Simulation summary

[HSE06 on r2SCAN geometries] amorphous Ga2O3, Ga atom (bonded to 5 O; 3.98 Å from the defect) at interstitial H (charge -1; as H on metal; nearest metals Ga at 1.6 Å, Ga at 1.8 Å, Ga at 3.3 Å, Ga at 3.3 Å and Ga at 3.4 Å) (remark: such values missed their lab check; a learned potential made the glass; usually not the lowest form at this charge): quadrupole coupling C_Q of ⁷¹Ga = -23.8 MHz
[r2SCAN with semicore states] a-In–Ga–Zn–O with cation ratio In:Ga:Zn = 2:3:1, Ga atom (bonded to 5 O at 1.84 to 2.31 Å), defect-free quenched configuration #8 (remark: such values missed their lab check; a learned potential made the glass): quadrupole coupling C_Q of ⁷¹Ga = -12.9 MHz
[LAK on r2SCAN geometries] a-In–Ga–Zn–O with cation ratio In:Ga:Zn = 1:4:1, Ga atom (bonded to 5 O at 1.84 to 2.12 Å), defect-free quenched configuration #8 (remark: such values missed their lab check; a learned potential made the glass): quadrupole coupling C_Q of ⁷¹Ga = 9.4 MHz
[LAK on r2SCAN geometries] amorphous oxide of In and Ga in the atomic ratio 2:1, Ga atom (bonded to 6 O; 3.39 Å from the defect) at interstitial H (charge -1; as H on metal; nearest metals In at 1.9 Å, In at 1.9 Å, Ga at 2.3 Å, In at 3.2 Å and Ga at 3.3 Å) (remark: such values missed their lab check; a learned potential made the glass; usually not the lowest form at this charge; the sign means little, as η is near 1): quadrupole coupling C_Q of ⁷¹Ga = -10.9 MHz